First-principles data

With r2SCAN+rVV10, we obtain for CsFeAs (P4/nmm) a volume of 27 Å³/atom. Calculations on triclinic Mn₁₆PdCr₇O₃₂ (P1) with HSE06 yield a density of 5.05 g/cm³ and an energy above competing phases of 38 meV/atom.